DFT results

Compound & Symmetry & System & Functional & Remark & Orbital contribution to the transverse MR ratio (3-axis avg., B·λ = 100 T·nm) [%] & Orbital contribution to the transverse MR ratio (3-axis avg., B·λ = 1000 T·nm) [%] & Longitudinal orbital magnetoresistance Δρ/ρ at Bℓ = 100 T nm, averaged over three axes [%] & Longitudinal orbital magnetoresistance Δρ/ρ at Bℓ = 1000 T nm, averaged over three axes [%] \\
\hline
antiperovskite Sc3TlC & - & at the r2SCAN equilibrium geometry & r²SCAN+SOC + Boltzmann transport with a constant mean free path & not checked against measurements; its Fermi surface is small, so slight doping could change this greatly & 5.9 & 190 & 2.8 & 18 \\
LiPt3B & P-62m & at the r2SCAN equilibrium geometry & LAK + Boltzmann transport with a constant mean free path & not checked against measurements & 2.5 & 62 & 1.2 & 26 \\
TiP-type ZrAs & P63/mmc & r2SCAN structure & HSE06 + Boltzmann transport with a constant mean free path & not checked against measurements & 4.4 & 110 & 2.4 & 38 \\
LaNi4Si & Cmmm & r2SCAN-relaxed structure, c < a < b & HSE06 + Boltzmann transport with a constant mean free path & not checked against measurements & 1.8 & 42 & 1.0 & 22 \\